compound; space group; functional; formation energy [eV per atom]
InPt2IrBa8; P2/m; r2SCAN; -0.47